Q: What does LDA give for AlGaS₃ in #9?
A: The reciprocal of the direction-averaged inverse hole effective mass is 0.737 m_e.